Computed values

According to r2SCAN on HSE06 geometries, Sr on Hf's site next to W on Hf's site in monoclinic HfO2 in P21/c (charge -1, spin 1/2, about C1 symmetry, nucleus: O with 3 Hf at 2.08 to 2.37 Å, 1 W at 2.23 Å and 1 O at 2.33 Å, 2.23 Å from the atom with the most spin) (remark: in a test radical the isotropic part was over 25% off the all-electron value) has an isotropic part of the ¹⁷O hyperfine tensor of -4.65 MHz and an anisotropic part b of the ¹⁷O hyperfine interaction (A∥ = a_iso + 2b) of -3.03 MHz. According to HSE06, substitutional germanium on the lanthanum site in hexagonal lanthanum sesquioxide (charge -2, spin 1/2, about C1 symmetry, nucleus: O with 3 La at 2.24 to 2.33 Å, 2.66 Å from the atom with the most spin) (remark: this charge is never the stable one) has an isotropic part of the ¹⁷O hyperfine tensor of -8.78 MHz, an anisotropic part b of the ¹⁷O hyperfine interaction (A∥ = a_iso + 2b) of -5.71 MHz, a ¹⁷O nuclear quadrupole coupling e²Qq/h of -1.31 MHz, an electric field gradient asymmetry parameter of 0.79, a spin-up minus spin-down electron count in the atom's Voronoi cell of 0.050 electrons and a s-orbital spin population in the atom's PAW sphere of 0.001 electrons. At the DD-PBE0 on HSE06 geometries level, the yttrium–tantalum complex (Y_Zr–Ta_Zr) in monoclinic zirconium(IV) oxide in No. 14 (charge +1, spin 1/2, about C1 symmetry, nucleus: O with 3 Zr at 2.06 to 2.16 Å, 2.69 Å from the atom with the most spin) shows an isotropic part of the ¹⁷O hyperfine tensor of -2.61 MHz, an anisotropic part b of the ¹⁷O hyperfine interaction (A∥ = a_iso + 2b) of -5.20 MHz, a ¹⁷O nuclear quadrupole coupling e²Qq/h of -0.51 MHz and a spin-up minus spin-down electron count in the atom's Voronoi cell of 0.028 electrons. According to PBEsol on HSE06 geometries, Li on Mg's site in MgO in Fm-3m (charge +1, spin 1, about Cs symmetry, nucleus: O with 5 Mg at 2.12 to 2.23 Å and 1 Li at 2.31 Å, with the most spin, mean of 2 alike) (remark: HSE06, which gave the structure, may spread the hole too far) has an isotropic part of the ¹⁷O hyperfine tensor of -7.26 MHz, an anisotropic part b of the ¹⁷O hyperfine interaction (A∥ = a_iso + 2b) of -21.1 MHz, a ¹⁷O nuclear quadrupole coupling e²Qq/h of -4.99 MHz and a spin-up minus spin-down electron count in the atom's Voronoi cell of 0.356 electrons. At the r2SCAN on HSE06 geometries level, the zirconium–gallium complex (Zr_Al–Ga_Al) in α-aluminum(III) oxide (charge 0, spin 1/2, about C1 symmetry, nucleus: O with 3 Al at 1.80 to 1.96 Å and 1 Zr at 2.07 Å, 2.07 Å from the atom with the most spin) (remark: this charge is never the stable one; in a test radical the isotropic part was over 25% off the all-electron value) shows an isotropic part of the ¹⁷O hyperfine tensor of -5.97 MHz and an anisotropic part b of the ¹⁷O hyperfine interaction (A∥ = a_iso + 2b) of -6.27 MHz. At the DD-PBE0 on HSE06 geometries level, the zirconium–lithium complex (Zr_Ga–Li_Ga) in beta-gallium sesquioxide (charge +1, spin 1, on the Ga site with 4 O at a mean 1.84 Å and the Ga site with 6 O at a mean 2.00 Å, about C1 symmetry, nucleus: O with 1 Li at 1.95 Å and 2 Ga at 2.01 to 2.02 Å, with the most spin) shows an isotropic part of the ¹⁷O hyperfine tensor of -24.9 MHz, an anisotropic part b of the ¹⁷O hyperfine interaction (A∥ = a_iso + 2b) of -67.5 MHz, a ¹⁷O nuclear quadrupole coupling e²Qq/h of -15.0 MHz and a spin-up minus spin-down electron count in the atom's Voronoi cell of 0.929 electrons. At the DD-PBE0 on HSE06 geometries level, the calcium–calcium complex (Ca_Y–Ca_Y) in bixbyite yttrium sesquioxide (charge -1, spin 1/2, on the Y site with 6 O at a mean 2.28 Å and the Y site with 6 O at a mean 2.28 Å, about C1 symmetry, nucleus: O with 3 Y at 2.24 to 2.27 Å and 1 Ca at 2.38 Å, 2.98 Å from the atom with the most spin) (remark: this charge is never the stable one) shows an isotropic part of the ¹⁷O hyperfine tensor of -5.11 MHz, an anisotropic part b of the ¹⁷O hyperfine interaction (A∥ = a_iso + 2b) of -6.04 MHz, a ¹⁷O nuclear quadrupole coupling e²Qq/h of -1.50 MHz and a spin-up minus spin-down electron count in the atom's Voronoi cell of 0.034 electrons. According to HSE06, substitutional mercury on the silicon site in α-quartz silicon(IV) oxide (charge -1, spin 1/2, about C2 symmetry, nucleus: O with 2 Si at 1.60 to 1.63 Å, 4.66 Å from the atom with the most spin, mean of 2 alike) has an isotropic part of the ¹⁷O hyperfine tensor of -7.13 MHz, an anisotropic part b of the ¹⁷O hyperfine interaction (A∥ = a_iso + 2b) of -1.93 MHz, a ¹⁷O nuclear quadrupole coupling e²Qq/h of -5.29 MHz, an electric field gradient asymmetry parameter of 0.21, a spin-up minus spin-down electron count in the atom's Voronoi cell of 0.011 electrons and a s-orbital spin population in the atom's PAW sphere of 0.001 electrons. According to r2SCAN on HSE06 geometries, Al on Zr's site next to N on O's site in HfZrO4 in Pc (polar orthorhombic phase, Hf and Zr in alternate (001) planes, charge -1, spin 1/2, on the O site with 1 Hf and 2 Zr at a mean 2.11 Å, about C1 symmetry, nucleus: O with 1 Al at 2.01 Å, 1 Zr at 2.01 Å and 1 Hf at 2.12 Å, 2.64 Å from the atom with the most spin) (remark: in a test radical the isotropic part was over 25% off the all-electron value) has an isotropic part of the ¹⁷O hyperfine tensor of -8.95 MHz and an anisotropic part b of the ¹⁷O hyperfine interaction (A∥ = a_iso + 2b) of -4.67 MHz. At the HSE06 level, substitutional osmium on the indium site in c-diindium trioxide (charge +3, spin 1, on the In site with 6 O at a mean 2.19 Å, about C2 symmetry, nucleus: O with 1 Os at 1.87 Å and 3 In at 2.34 to 2.43 Å, 1.87 Å from the atom with the most spin, mean of 2 alike) shows an isotropic part of the ¹⁷O hyperfine tensor of -6.83 MHz, an anisotropic part b of the ¹⁷O hyperfine interaction (A∥ = a_iso + 2b) of 6.14 MHz, a ¹⁷O nuclear quadrupole coupling e²Qq/h of 3.93 MHz, an electric field gradient asymmetry parameter of 0.87, a spin-up minus spin-down electron count in the atom's Voronoi cell of 0.141 electrons and a s-orbital spin population in the atom's PAW sphere of 0.002 electrons. At the PBEsol on HSE06 geometries level, Cr on Ti's site in tetragonal SrTiO3 in I4/mcm (charge +1, spin 1/2, about C1 symmetry, nucleus: O with 1 Cr at 1.78 Å, 1 Ti at 2.13 Å and 3 Sr at 2.70 to 2.80 Å, 1.78 Å from the atom with the most spin, mean of 2 alike) (remark: some of the distortion may be the host's own) shows an isotropic part of the ¹⁷O hyperfine tensor of -0.42 MHz, an anisotropic part b of the ¹⁷O hyperfine interaction (A∥ = a_iso + 2b) of -13.3 MHz, a ¹⁷O nuclear quadrupole coupling e²Qq/h of -3.14 MHz and a spin-up minus spin-down electron count in the atom's Voronoi cell of 0.068 electrons. According to r2SCAN on HSE06 geometries, a vacancy of Si in ZrSiO4 in I41/amd (charge 0, spin 1, about C1 symmetry, nucleus: O with 2 Zr at 1.97 Å, 2.44 Å from the atom with the most spin) (remark: a lower, rearranged state exists; the state is in doubt; in a test radical the isotropic part was over 25% off the all-electron value) has an isotropic part of the ¹⁷O hyperfine tensor of -7.22 MHz and an anisotropic part b of the ¹⁷O hyperfine interaction (A∥ = a_iso + 2b) of -4.36 MHz. At the HSE06 level, As on Ge's site next to F on O's site in rutile GeO2 in P42/mnm (charge +1, spin 1/2, about Cs symmetry, nucleus: O with 1 As at 1.78 Å and 2 Ge at 1.93 to 1.95 Å, 1.78 Å from the atom with the most spin) (remark: this charge is never the stable one) shows an isotropic part of the ¹⁷O hyperfine tensor of -22.6 MHz, an anisotropic part b of the ¹⁷O hyperfine interaction (A∥ = a_iso + 2b) of -5.52 MHz, a ¹⁷O nuclear quadrupole coupling e²Qq/h of 8.48 MHz, an electric field gradient asymmetry parameter of 0.49, a spin-up minus spin-down electron count in the atom's Voronoi cell of 0.028 electrons and a s-orbital spin population in the atom's PAW sphere of 0.003 electrons. According to DD-PBE0 on HSE06 geometries, Mo on Ti's site in rutile TiO2 in P42/mnm (charge +1, spin 1/2, about Cs symmetry, nucleus: O with 3 Ti at 1.95 Å, 5.44 Å from the atom with the most spin, mean of 2 alike) (remark: its structure isn't quite that of the measured centre) has an isotropic part of the ¹⁷O hyperfine tensor of -2.27 MHz, an anisotropic part b of the ¹⁷O hyperfine interaction (A∥ = a_iso + 2b) of -0.05 MHz, a ¹⁷O nuclear quadrupole coupling e²Qq/h of 1.41 MHz and a spin-up minus spin-down electron count in the atom's Voronoi cell of 0.000 electrons. According to r2SCAN on HSE06 geometries, the silicon–phosphorus complex (Si_Hf–P_Si) in hafnon (hafnium(IV) silicate) (charge 0, spin 1/2, about C1 symmetry, nucleus: O with 1 Si at 1.59 Å and 1 Hf at 2.07 Å, 2.33 Å from the atom with the most spin) (remark: in a test radical the isotropic part was over 25% off the all-electron value) has an isotropic part of the ¹⁷O hyperfine tensor of -23.4 MHz and an anisotropic part b of the ¹⁷O hyperfine interaction (A∥ = a_iso + 2b) of -4.55 MHz. At the PBEsol on HSE06 geometries level, substitutional rhenium on the zinc site in wurtzite zinc monoxide in No. 186 (charge +3, spin 1, about C3v symmetry, nucleus: O with 3 Zn at 1.98 to 1.99 Å and 1 Re at 2.10 Å, 2.1 Å from the atom with the most spin) shows an isotropic part of the ¹⁷O hyperfine tensor of 1.20 MHz, an anisotropic part b of the ¹⁷O hyperfine interaction (A∥ = a_iso + 2b) of 1.40 MHz, a ¹⁷O nuclear quadrupole coupling e²Qq/h of -0.81 MHz and a spin-up minus spin-down electron count in the atom's Voronoi cell of 0.042 electrons.